Computed values

When SrRh<sub>2</sub>InSi in P4/nmm is calculated with r²SCAN, the density of states at the Fermi level is 0.39 per eV per atom. We ran r²SCAN on La<sub>2</sub>CuGaAl<sub>6</sub> in P4mm and found that its elastic stiffness C11 is 139 GPa, its elastic stiffness C12 is 41.2 GPa, its elastic stiffness C13 is 57.2 GPa, its elastic stiffness C33 is 138 GPa, its elastic stiffness C44 is 62.0 GPa and its elastic stiffness C66 is 58.4 GPa. When YPd<sub>4</sub>As<sub>2</sub> in Cmmm is calculated with r²SCAN, the optical reflectivity R at 450 nm is 47 %, the optical reflectivity R at 550 nm is 51 %, the optical reflectivity R at 633 nm is 54 % and the optical reflectivity R at 650 nm is 55 %. We ran r²SCAN on Ta<sub>6</sub>Mo<sub>5</sub>Pt in Immm and found that its plasma energy is 4.47 eV, its rms band velocity at the Fermi level is 5.31 ×10⁵ m/s, its product of resistivity and mean free path is 14.2 ×10⁻¹⁶ Ω m², its smallest intraband plasma frequency is 4.23 eV, its ħω_p (max) is 4.86 eV and its product of resistivity and electron mean free path along the most favourable axis is 12.5 ×10⁻¹⁶ Ω m². When TaNb<sub>3</sub>V<sub>8</sub> in P3m1 is calculated with r²SCAN (remark: metallic, and in good metals electrons carry most of the heat), the K/G is 4.31, the longitudinal elastic wave velocity (v<sub>l</sub>) is 5.72 km s⁻¹, the transverse sound velocity is 2.41 km s⁻¹, the average sound speed v<sub>avg</sub> is 2.72 km s⁻¹, the Debye temperature is 329 K and the κ<sub>ph</sub>,min is 0.96 W/m·K. We ran r²SCAN on ScHfCu in P4/nmm and found that its d<sub>NN</sub>(Hf–Cu) is 2.82 Å and its d<sub>NN</sub>(Sc–Cu) is 2.82 Å. When CoIrCuSi in F-43m is calculated with r²SCAN, the shear elastic modulus is 77.1 GPa, the tensile modulus is 208 GPa, the negative ratio of transverse to axial strain is 0.35, the density is 11.9 g/cm^3, the bulk modulus B is 228 GPa and the A^U is 0.71. We ran r²SCAN on Ca<sub>4</sub>Au<sub>5</sub>Ga<sub>3</sub> in Cm and found that its ΔH<sub>f</sub> is -0.77 eV/atom.